[DFT-PBEsol] Li2AuBi (F-43m): DOS within ~0.2 eV of EF = 0.123 states/eV per atom
[DFT-PBEsol] Co2PtNiSi4 (Pm), +1% biaxial strain in the (010) plane: first-shell Si bond distance (max.) = 2.693 angstrom, lattice strain perpendicular to the (010) planes = -1.626 %
[AM05] Cu2InGaSe4 (I-42m), +0.75% uniaxial strain along [001]: strain-induced change in total energy = 0.151 meV/atom, uniaxial stress (tension positive) = 0.282 GPa
[DFT (LDA)] TiSn3S2Se6 (P3m1), 4.5 GPa: volume = 21.3 Å3/atom
[DFT-PBE] CsBr (Pm-3m), constrained to the CsCl lattice: calculated bandgap energy = 4.99 eV [lab value: unstrained CsBr (CsCl type, Pm-3m): band gap = 7.3 eV (mostly low-temperature values)]
[DFT-PBE] Mn2IrC2 (Cmcm): calculated gap between occupied and unoccupied bands at the sampled k-points (may overestimate the band gap, reported as 0 below 0.1 eV) = 0.00 eV
[DFT-PBE] Zn5Sn7 (I4mm): mass per unit volume = 6.676 g/cc, mean nearest-neighbour (NN) spacing = 2.783 angstrom, unit-cell edge length a = 9.347 angstrom, unit-cell edge length c = 6.593 angstrom, average distance from the Zn site to its first coordination shell = 2.977 angstrom
[DFT-PBE] Pd2Pt2GeSi3 (Pm), on the lattice of Pd2Ni2GeSi3: DOS within ~0.2 eV of EF = 0.265 states/eV per atom
[DFT-r2SCAN] ordered GaSe0.5S0.5, freestanding sheet: calculated bandgap energy = 2.74 eV
[rev-vdW-DF2] Ga2Ge4O11 (P-1), constrained to the In2Ge4O11 lattice: calculated Eg^dir = 1.447 eV
[GFN1-xTB (tight binding)] V2TaTiC4 (P2/c) (remark: doubtful: it relaxed to a cell whose proportions differ from the given one's by over 8%): volume = 8.3 Å3/atom
[DFT-r2SCAN] ordered PdSi0.25Ge0.75 (Pm): DOS within ~0.2 eV of EF = 0.230 states/eV per atom
[DFT (LDA)] Rb6ScAlO6 (Cm) (remark: doubtful: it includes the strain energy of another functional's geometry): formation energy per atom = -2.21 eV atom⁻¹
[PBE+D3(BJ)] WReSe2Te2 (P3m1): volume = 21.7 Å3/atom
[WC] WMoN2 (Pmc21), -2.4% biaxial strain in the (010) plane: DOS within ~0.2 eV of EF = 0.420 states/eV per atom, strain-induced change in total energy = 27.23 meV/atom, average in-plane normal stress (+ tensile, − compressive) = -18.41 GPa
[PBE+rVV10L] HfZrCrN3 (Imm2) (remark: doubtful): DOS within ~0.2 eV of EF = 0.428 states/eV per atom